Relaxed structures from a DFT study of cleavage through a sheet of Al on Ta sites in the (10-10) plane of TaN (P-6m2); WC-type structure, 2.95 Al per nm² or 1 per 4 primitive cells of the plane, neutral cell, cut between atomic planes 1.70 Å apart, with N outermost on one side and Ta on the other

They can include metastable forms, forms that only their symmetry keeps from distorting, and reference structures, such as a clean host or a free molecule. Many lattices were held, and may come from another functional. Learned potentials proposed many of the starting structures, and made any amorphous part.

A slab (5 N and 5 Ta atoms), relaxed in r2SCAN with the first 2 atoms held:
10
Lattice="2.8846 0 0 0 2.9358 0 0 0 23.5" pbc="T T F"
Ta 0 1.468 11.335
N 1.442 0 12.183
Ta 0 1.468 6.243
N 1.442 0 7.105
Ta 0 0 8.777
N 1.442 1.468 9.631
Ta 0 0 13.886
N 1.442 1.468 14.724
Ta 0 1.468 16.484
N 1.442 0 17.079

A slab (5 N and 5 Ta atoms), relaxed in r2SCAN with the first 2 atoms held:
10
Lattice="2.8846 0 0 0 2.9358 0 0 0 23.5" pbc="T T F"
Ta 0.001 1.466 11.335
N 1.443 2.934 12.183
N 0.001 2.934 5.955
Ta 1.443 1.466 6.429
Ta 0.001 2.934 8.774
N 1.443 1.466 9.648
Ta 0.001 2.934 13.888
N 1.443 1.466 14.725
Ta 0.001 1.466 16.484
N 1.443 2.934 17.083

A slab (20 N and 20 Ta atoms), relaxed in r2SCAN with the first 8 atoms held:
40
Lattice="0 -5.8717 0 5.7692 -2.9358 0 0 0 23.5" pbc="T T F"
Ta 0.002 -4.406 11.335
Ta 2.886 -4.406 11.335
Ta 0.002 -1.47 11.335
Ta 2.886 -1.47 11.335
N 1.444 -5.874 12.183
N 4.328 -5.874 12.183
N 1.444 -2.938 12.183
N 4.328 -2.938 12.183
N 2.886 -5.874 5.954
N 0.002 -2.938 5.954
N 2.886 -2.938 5.954
N 0.002 -0.002 5.954
Ta 4.328 -7.342 6.429
Ta 1.444 -4.406 6.429
Ta 4.328 -4.406 6.429
Ta 1.444 -1.47 6.429
Ta 2.886 -5.874 8.774
Ta 0.002 -2.938 8.774
Ta 2.886 -2.938 8.774
Ta 0.002 -0.002 8.774
N 4.328 -7.342 9.648
N 1.444 -4.406 9.648
N 4.328 -4.406 9.648
N 1.444 -1.47 9.648
Ta 2.886 -5.874 13.888
Ta 0.002 -2.938 13.888
Ta 2.886 -2.938 13.888
Ta 0.002 -0.002 13.888
N 4.328 -7.342 14.725
N 1.444 -4.406 14.725
N 4.328 -4.406 14.725
N 1.444 -1.47 14.725
Ta 0.002 -4.406 16.485
Ta 2.886 -4.406 16.485
Ta 0.002 -1.47 16.485
Ta 2.886 -1.47 16.485
N 1.444 -5.874 17.084
N 4.328 -5.874 17.084
N 1.444 -2.938 17.084
N 4.328 -2.938 17.084

A slab (1 Al, 20 N and 19 Ta atoms), relaxed in r2SCAN with the first 8 atoms held:
40
Lattice="0 -5.8717 0 5.7692 -2.9358 0 0 0 23.5" pbc="T T F"
Ta 0 -4.404 11.335
Ta 2.884 -4.404 11.335
Ta 0 -1.468 11.335
Ta 2.884 -1.468 11.335
N 1.442 -5.872 12.183
N 4.327 -5.872 12.183
N 1.442 -2.936 12.183
N 4.327 -2.936 12.183
N 2.853 -5.908 6.113
N 0.031 -2.9 6.113
N 2.853 -2.9 6.113
N 0.031 -0.037 6.113
Ta 1.442 -4.404 6.441
Ta 4.326 -7.34 6.466
Ta 4.327 -4.404 6.466
Al 1.442 -1.468 6.486
Ta 5.765 -8.804 8.758
Ta 2.888 -5.868 8.758
Ta 5.765 -5.877 8.758
Ta 2.888 -2.941 8.758
N 1.442 -1.468 9.645
N 4.34 -7.34 9.67
N 1.442 -4.404 9.671
N 4.313 -4.404 9.67
Ta 2.884 -5.872 13.886
Ta 0 -2.936 13.886
Ta 2.884 -2.936 13.886
Ta 0 -0.001 13.886
N 4.327 -7.34 14.732
N 1.442 -4.404 14.732
N 4.326 -4.404 14.732
N 1.442 -1.468 14.734
Ta -0.001 -4.404 16.489
Ta 2.884 -4.404 16.489
Ta 0 -1.468 16.488
Ta 2.884 -1.468 16.488
N 1.442 -5.872 17.089
N 4.327 -5.872 17.088
N 1.442 -2.936 17.089
N 4.327 -2.936 17.088

A periodic cell of the crystal with a sheet of the guest (1 Al, 20 N and 19 Ta atoms), relaxed in r2SCAN with its height free:
40
Lattice="0 -5.8717 0 5.7692 -2.9358 0 0 -1.4679 12.6815" pbc="T T T"
Ta 2.885 -7.34 0.831
Ta 0 -4.409 0.827
Ta 2.885 -4.404 0.831
Ta 0 -1.463 0.828
N 1.437 -5.872 1.682
N 4.328 -5.871 1.69
N 1.441 -2.936 1.69
N 4.332 -2.936 1.682
Ta 0 -5.871 3.37
Ta 2.886 -5.872 3.375
Ta 0 -2.936 3.375
Ta 2.884 -2.936 3.375
N 4.328 -7.34 4.224
N 1.441 -4.404 4.224
N 4.328 -4.403 4.224
N 1.441 -1.467 4.224
Ta 2.886 -7.339 5.919
Ta 0 -4.403 5.925
Ta 2.883 -4.404 5.919
Ta 0 -1.469 5.925
N 4.332 -8.808 6.767
N 1.437 -5.872 6.767
N 4.331 -5.871 6.767
N 1.438 -2.935 6.767
Ta 0 -5.875 8.476
Ta 2.885 -5.871 8.458
Ta 0 -2.933 8.478
Ta 2.884 -2.936 8.458
N 1.461 -7.34 9.304
N 4.337 -7.34 9.307
N 1.432 -4.404 9.307
N 4.309 -4.404 9.304
Ta 2.879 -7.34 10.993
Ta 0 -4.404 11.022
Ta 2.89 -4.404 10.993
Al 0 -1.469 11.037
N 4.314 -8.819 11.822
N 1.455 -5.883 11.822
N 4.315 -5.86 11.821
N 1.454 -2.924 11.821
